1. a free-standing (110) film of 4 cation layers cut from rutile (P42/mnm) SnO2, 2×1 cell, with 2 HF taken up on each face per 43 Å² cell: r2SCAN+rVV10 (remark: the same calculation in HSE06 missed its lab check; sensitive to the arrangement of H; the k-mesh can miss a band edge) ionization energy from the bulk VBM averaged over both surfaces 8.52 eV
2. a free-standing (-111) film of 6 cation layers cut from monoclinic (P21/c) ZrO2, bare, doped with 2 Dy for Zr and 1 O vacancy per 44 Å² cell, dopants in the second cation layer: r2SCAN+rVV10 (remark: not checked against measurements; includes a move of the O vacancy to the surface; the k-mesh can miss a band edge; 4f levels left out) IE (dopant-side face) 6.45 eV, ionization energy (IE) on the side opposite the dopants 6.84 eV, χ (dopant-side surface) 2.42 eV, surface electron affinity on the side of the slab furthest from the dopant atoms 2.81 eV, theoretical band gap (counting any surface states) 4.03 eV
3. isolated TiO2(101) slab of 6 cation layers cleaved from bulk anatase (I41/amd), unpassivated slab, 2×1 in-plane supercell, 1 Ge in place of Ti per 39 Å², dopants in the outermost cation plane: r2SCAN+rVV10 (remark: not checked against measurements; the k-mesh can miss a band edge) IE (dopant-side face) 7.81 eV, ionization energy (IE) on the side opposite the dopants 7.71 eV, χ (dopant-side surface) 5.18 eV, surface electron affinity on the side of the slab furthest from the dopant atoms 5.08 eV, theoretical band gap (counting any surface states) 2.63 eV
4. freestanding (001)-oriented film of GeO2 in the α-PbO2 structure (Pbcn, 6 cation layers thick), pristine surface, indexed using lattice parameters 4.3, 5.3 and 4.8 Å: r2SCAN+rVV10 (remark: the same calculation in HSE06 missed its lab check; the k-mesh can miss a band edge) ionization energy from the bulk VBM averaged over both surfaces 9.08 eV
5. unsupported 6-cation-layer Hf0.5Zr0.5O2 (100) slab cleaved from the antipolar Pbca phase, indexed with a = 10.0 Å, b = 5.2 Å, c = 5.1 Å, alternating Hf/Zr layers, coverage of 2 HF per 27 Å² surface cell on each side: r2SCAN+rVV10 (remark: not checked against measurements; sensitive to the arrangement of H; the k-mesh can miss a band edge) mean ionization potential (IP) of the top and bottom surfaces 8.07 eV, electron affinity averaged over both surfaces 3.46 eV, theoretical band gap (counting any surface states) 4.61 eV
6. unsupported 6-cation-layer Hf0.5Zr0.5O2 (001) slab cleaved from the monoclinic P21/c phase, layer-ordered Hf/Zr, (2×1) surface cell, no adsorbates, 2 In on Hf sites with 1 O vacancy per 53 Å² cell, dopants in the first cation layer on the face with the lower pre-doping vacuum level: one-shot HSE06 on r2SCAN+rVV10 orbitals and geometries (remark: not checked against measurements; the k-mesh can miss a band edge) vacuum level minus VBM at the face whose vacuum level was higher before doping 8.82 eV, ionisation energy at the face with the lower vacuum level before doping 8.29 eV, electron affinity at the face with the higher vacuum level before doping 4.47 eV, electron affinity of the surface that had the lower vacuum level before doping 3.94 eV, theoretical band gap (counting any surface states) 4.35 eV
7. a free-standing (111) film of 6 cation layers cut from monoclinic (P21/c) Hf0.5Zr0.5O2, Hf and Zr in alternate planes, bare, doped with 1 Ti for Hf per 49 Å² cell, dopants in the middle layers: one-shot HSE06 on r2SCAN+rVV10 orbitals and geometries (remark: not checked against measurements; the k-mesh can miss a band edge) ionisation potential referenced to the higher of the two faces' vacuum levels 7.93 eV, E_vac − E_VBM at the surface with the lower E_vac 7.70 eV, electron affinity of the surface with the higher vacuum level 3.00 eV, χ (surface with lower E_vac) 2.78 eV, theoretical band gap (counting any surface states) 4.93 eV
8. free-standing (010) slab of polar orthorhombic (Pca21) HfO2 with 6 cation layers, polar axis c, 2×1 cell, bare, doped with 1 La for Hf and 1 interstitial H per 53 Å² cell, dopants in the middle layers: r2SCAN+rVV10 (remark: not checked against measurements; the k-mesh can miss a band edge) vacuum level minus VBM at the face whose vacuum level was higher before doping 7.47 eV, ionisation energy at the face with the lower vacuum level before doping 8.16 eV, electron affinity at the face with the higher vacuum level before doping 3.76 eV, electron affinity of the surface that had the lower vacuum level before doping 4.44 eV, theoretical band gap (counting any surface states) 3.71 eV
9. freestanding (101)-oriented tetragonal HfO2 (P42/nmc) thin film with a thickness of 6 cation layers, indexed on a 3.6 × 3.6 × 5.2 Å cell, with 2 H2O taken up on each face, doped with 2 Y for Hf and 1 O vacancy per 45 Å² cell, dopants in the outermost cation layer at the face with the lower vacuum level before doping: r2SCAN+rVV10 (remark: not checked against measurements; includes the doped film's leaving its phase; sensitive to the arrangement of H; the k-mesh can miss a band edge) vacuum level minus VBM at the face whose vacuum level was higher before doping 6.93 eV, ionisation energy at the face with the lower vacuum level before doping 3.69 eV, electron affinity at the face with the higher vacuum level before doping 4.15 eV, electron affinity of the surface that had the lower vacuum level before doping 0.92 eV, theoretical band gap (counting any surface states) 2.77 eV
10. free-standing (010) slab of polar orthorhombic (Pca21) HfO2 with 2 cation layers, polar c axis, optimized in-plane lattice constants, as-cut surface areas used, unpassivated: r2SCAN+rVV10 (remark: not checked against measurements; the film left that phase as it relaxed, and what it became depends on the search; the k-mesh can miss a band edge) mean ionization potential (IP) of the top and bottom surfaces 8.76 eV, electron affinity averaged over both surfaces 3.15 eV, theoretical band gap (counting any surface states) 5.61 eV
11. unsupported 6-cation-layer ZrO2 (001) slab cleaved from the monoclinic P21/c phase, unpassivated slab, 2×1 in-plane supercell, 1 Sn in place of Zr per 54 Å², dopants mid-slab: one-shot HSE06 on r2SCAN+rVV10 orbitals and geometries (remark: not checked against measurements; the k-mesh can miss a band edge) ionisation potential referenced to the higher of the two faces' vacuum levels 8.91 eV, E_vac − E_VBM at the surface with the lower E_vac 8.71 eV, electron affinity of the surface with the higher vacuum level 3.72 eV, χ (surface with lower E_vac) 3.52 eV, theoretical band gap (counting any surface states) 5.19 eV
12. a free-standing (011) film of 12 cation layers cut from non-polar orthorhombic (Pbcn) ZrO2, indexed on a 5.0 × 5.6 × 5.2 Å cell, bare: r2SCAN+rVV10 (remark: the same calculation in HSE06 missed its lab check; the Pbcn crystal isn't quite a minimum; it may have no barrier to the lower form; only metastable; the k-mesh can miss a band edge) ionization energy from the bulk VBM averaged over both surfaces 6.89 eV
13. freestanding (10-10)-oriented film of wurtzite ZnO (P63mc, 6 cation layers thick), 2 × 1 lateral supercell, no passivation, Ga_Zn ×1 and N_O ×1 per 34 Å² cell, dopants in the second cation plane: one-shot HSE06 on r2SCAN+rVV10 orbitals and geometries (remark: not checked against measurements; the k-mesh can miss a band edge) IE (dopant-side face) 6.64 eV, ionization energy (IE) on the side opposite the dopants 6.80 eV, χ (dopant-side surface) 4.35 eV, surface electron affinity on the side of the slab furthest from the dopant atoms 4.52 eV, theoretical band gap (counting any surface states) 2.28 eV
14. free-standing (111) slab of polar orthorhombic (Pca21) ZrO2 with 6 cation layers, polar axis c, with 1 × (OH⁻ added on the positive face and H⁺ added on the negative face), doped with 1 La for Zr and 1 interstitial H per 46 Å² cell, dopants in the middle layers: one-shot HSE06 on r2SCAN+rVV10 orbitals and geometries (remark: not checked against measurements; sensitive to the arrangement of H; the k-mesh can miss a band edge) ionization potential (IP) on the positive-polarization side 7.28 eV, ionisation potential at the negatively polarised face 7.00 eV, EA of the positively polarized surface 1.94 eV, EA of the negatively polarized surface 1.66 eV, theoretical band gap (counting any surface states) 5.34 eV
15. 9-cation-layer (11-20) free-standing slab of La2O3 in the hexagonal P-3m1 phase, pristine surface, indexed using lattice parameters 3.9, 3.9 and 6.1 Å: one-shot HSE06 on r2SCAN+rVV10 orbitals and geometries (remark: this method missed its lab check; the k-mesh can miss a band edge) ionization energy from the bulk VBM averaged over both surfaces 5.08 eV
16. freestanding (101)-oriented tetragonal Hf0.5Zr0.5O2 (P42/nmc) thin film with a thickness of 6 cation layers, indexed on a 3.6 × 3.6 × 5.2 Å cell, Hf and Zr in alternate planes, bare, doped with 1 Ta for Hf and 1 N for O per 45 Å² cell, dopants in the second cation layer: r2SCAN+rVV10 (remark: not checked against measurements; the doped film is only metastable; the k-mesh can miss a band edge) IE (dopant-side face) 6.03 eV, ionization energy (IE) on the side opposite the dopants 7.16 eV, χ (dopant-side surface) 2.55 eV, surface electron affinity on the side of the slab furthest from the dopant atoms 3.68 eV, theoretical band gap (counting any surface states) 3.48 eV